Simulation summary

1. orthorhombic CNVW3 (Imm2), biaxial ε_∥ = +3%, (010) plane: PET-MAD-S 1.6 (machine-learned potential) energy relative to the unstrained cell 32.60 meV/atom, mean in-plane stress, positive in tension 13.03 GPa